DFT results

Ru$_4$Sn$_4$Sr$_3$ (space group I-42m), neutral tin vacancy (VSn), supercell size: 33 atoms by PBEsol → density of states within about 0.4 eV of the Fermi level 0.728 states/eV per atom
Sc9Ga3O2 (space group P-3m1), Al substituting for Ga (site 2 of 2), 1 in 6 by r²SCAN → density of states within about 0.4 eV of the Fermi level 0.837 states/eV per atom
Al$_{12}$Re (space group Im-3), indium substituting for aluminum (InAl), doped with 4.17% indium by r²SCAN-L → density of states within about 0.4 eV of the Fermi level 0.271 states/eV per atom
BaGe$_2$LaRu$_2$ (space group P4mm), neutral germanium vacancy (VGe) (site 2 of 2), supercell size: 24 atoms by LAK → density of states within about 0.4 eV of the Fermi level 0.637 states/eV per atom
W2C (space group P-31m) by PBEsol → density of states within about 0.4 eV of the Fermi level 0.548 states/eV per atom
Al$_7$Ga$_6$SiSr$_2$ (space group P1), middle dopant pair by r²SCAN → density of states within about 0.4 eV of the Fermi level 0.249 states/eV per atom, interaction energy of the pair (negative for attraction) -0.108 eV
RhCu7 (space group Fm-3m), neutral Cu-on-Rh antisite, 32-atom cell by HSE06 → density of states within about 0.4 eV of the Fermi level 0.246 states/eV per atom
Hf$_2$Pd (space group Fd-3m), neutral antisite palladium on the hafnium sublattice (PdHf) (14-fold site), supercell size: 24 atoms by vdW-DF → density of states within about 0.4 eV of the Fermi level 1.040 states/eV per atom
Ge$_2$Ir (space group Fm-3m) by GAM → density of states within about 0.4 eV of the Fermi level 0.434 states/eV per atom
3R-NbSe$_2$, tantalum substituting for niobium (TaNb), doped with 25% tantalum by GFN1-xTB (tight binding) (remark: doubtful: the cells may differ in a second way, such as a distortion that only some of them made, so their differences needn't come from the stated change) → density of states within about 0.4 eV of the Fermi level 1.052 states/eV per atom
CsCu$_4$S$_3$ (space group P4/mmm), neutral cesium vacancy (VCs), supercell size: 32 atoms by LDA → density of states within about 0.4 eV of the Fermi level 0.548 states/eV per atom
Pd$_{12}$Sr (space group Immm) by r²SCAN+D3(BJ) → density of states within about 0.4 eV of the Fermi level 1.307 states/eV per atom